{"compound": "SH neutral loss (SbCl2(SH)⁻ → SbCl2⁻, gas phase)", "method": "ωB97M-V//ωB97X-D3(BJ)", "remark": "not checked against measurements; a ground state's spin is unsure", "dissociation energy (T = 0 K) [eV]": 2.57}